Simulation summary

substitutional silicon (Si_Al) with additional hydrogen near the a-Al<sub>2</sub>O<sub>3</sub>/a-InGaZnO<sub>4</sub> heterointerface, a-Al<sub>2</sub>O<sub>3</sub> side of interface 1, d = 0.9 Å
functional: r2SCAN
remark: one site in one model; the passivant doesn't stay bonded at the defect; this method missed its lab check
relaxed O-H bond length, charge +2: 0.976 angstrom
oxygen–hydrogen harmonic stretching wavenumber, charge state +2: 3536 cm^-1
anharmonic O-H stretch LVM frequency, charge state +2: 3297 cm^-1
O-D stretch frequency in the harmonic approximation, charge state +2: 2574 cm^-1
anharmonic O-D stretching frequency, charge state +2: 2448 cm^-1

substitutional silicon (Si_Hf) with additional hydrogen near the a-HfO<sub>2</sub>/a-InGaZnO<sub>4</sub> heterointerface, a-HfO<sub>2</sub> side of interface 1, d = 2.6 Å
functional: r2SCAN
remark: one site in one model; this method missed its lab check
relaxed O-H bond length, charge +3: 0.979 angstrom
oxygen–hydrogen harmonic stretching wavenumber, charge state +3: 3492 cm^-1
anharmonic O-H stretch LVM frequency, charge state +3: 3262 cm^-1
O-D stretch frequency in the harmonic approximation, charge state +3: 2542 cm^-1
anharmonic O-D stretching frequency, charge state +3: 2420 cm^-1

a regular Ge-Ge bond with added H and OH near the interface of GeO2 on Ge(001), 1.1 Å into the Ge from interface 1
functional: r2SCAN
remark: one site in one model; this method missed its lab check
relaxed O-H bond length, charge 0: 0.979 angstrom
oxygen–hydrogen harmonic stretching wavenumber, charge state 0: 3433 cm^-1
anharmonic O-H stretch LVM frequency, charge state 0: 3178 cm^-1
O-D stretch frequency in the harmonic approximation, charge state 0: 2499 cm^-1
anharmonic O-D stretching frequency, charge state 0: 2364 cm^-1

near-interface Ga dangling bond (3 × N back bonds) with OH added, Si<sub>3</sub>N<sub>4</sub> on polar GaN faces, 0.6 Å inside GaN from interface 1, Si<sub>3</sub>N<sub>4</sub>/GaN on the (0001) Ga face
functional: r2SCAN
remark: one site in one model; its depth differs with its charge; this method missed its lab check
relaxed O-H bond length, charge 0: 0.979 angstrom
oxygen–hydrogen harmonic stretching wavenumber, charge state 0: 3366 cm^-1
anharmonic O-H stretch LVM frequency, charge state 0: 3075 cm^-1
O-D stretch frequency in the harmonic approximation, charge state 0: 2450 cm^-1
anharmonic O-D stretching frequency, charge state 0: 2297 cm^-1

a Si dangling bond (backed by three O) with added OH near the interface of SiO2 on Si0.5Ge0.5(001) strained to Si, 3.2 Å into the amorphous SiO2 from interface 2
functional: r2SCAN
remark: one site in one model; this method missed its lab check
relaxed O-H bond length, charge 0: 0.962 angstrom
oxygen–hydrogen harmonic stretching wavenumber, charge state 0: 3783 cm^-1
anharmonic O-H stretch LVM frequency, charge state 0: 3594 cm^-1
O-D stretch frequency in the harmonic approximation, charge state 0: 2754 cm^-1
anharmonic O-D stretching frequency, charge state 0: 2654 cm^-1

an N vacancy with added 2 H near the interface of SiO2 on the polar faces of GaN, 1.3 Å into the GaN from interface 1, the Ga face, (0001), of GaN against SiO2
functional: r2SCAN
remark: one site in one model; the defect moves or rebonds away from this site; its depth differs with its charge; this method missed its lab check
relaxed O-H bond length, charge +1: 0.991 angstrom
oxygen–hydrogen harmonic stretching wavenumber, charge state +1: 3213 cm^-1
anharmonic O-H stretch LVM frequency, charge state +1: 2907 cm^-1
O-D stretch frequency in the harmonic approximation, charge state +1: 2339 cm^-1
anharmonic O-D stretching frequency, charge state +1: 2178 cm^-1